DFT results

Calculations on a Si atom (in ClH2Si; bonded to 2 H and Cl, and to N of the surface) of reacted SiH2Cl2 (split into ClH2Si (on N) and Cl (on Si)) on adsorbate-free β-Si₃N₄(101̄0) (coverage 0.76 per nm²) with r²SCAN+rVV10 (remark: other products may be lower) yield a bond length Si-H of 1.47 Å, a bond length Si-Cl of 2.07 Å, a bond length Si-N (to the surface) of 1.74 Å and a height above the adsorbate-free surface's top heavy atom of 1.7 Å. Calculations on a surface Si atom (bonded to H, Si and 2 Ge; 1.6 Å below the adsorbate-free surface's top heavy atom) beside reacted SiHCl3 (split into Cl3HOSi (with OH from the slab, with no bond to the surface) and H (on Si)) on (100) surface of Si₀.₅Ge₀.₅ with each dimer capped by OH at silicon and H at germanium, the groups alternating sides along the row (coverage 0.82 per nm²) with r²SCAN+rVV10 (remark: one random arrangement of the alloy; other products may be lower) yield a bond length Si-H of 1.49 Å, a bond length Si-Si of 2.35 Å, a shortest bond length Si-Ge of 2.39 Å and a longest bond length Si-Ge of 2.44 Å. With r²SCAN+rVV10, we obtain for a surface Si atom (bonded to H and 2 Si, and to C of the adsorbate; 1.4 Å below the adsorbate-free surface's top heavy atom) beside reacted NiCp2 (inserted into a surface Si-Si bond) on Si(100)-(2×1), with one OH and one H on each dimer, and every OH on the same side of the row (coverage 0.85 per nm²) (remark: the surface is metastable, as it has a lower form; other products may be lower) a bond length Si-H of 1.50 Å, a shortest bond length Si-Si of 2.34 Å, a longest bond length Si-Si of 2.35 Å and a bond length Si-C (to the adsorbate) of 1.92 Å.